Calculated properties

PET-OMAD-S (machine-learned potential) predicts that monoclinic IrAsTe (space group P2_1/c, No. 14) has a K_0 of 134 GPa.